[a hydrogen-like model (on r2SCAN's band mass)] AgCuGeHgTe4 (I-4), interstitial As (remark: a hydrogen-like estimate): donor transition level below the conduction band minimum = 0.01 eV, energy separation between the deepest defect level and the nearest band edge = 0.01 eV
[the study of a defect in DD-RSH-CAM (with r2SCAN's lattice and size correction)] AsMgPSi (I212121), interstitial Fe: depth of the deepest CTL from the closest band edge (DD-RSH-CAM functional) = 0.56 eV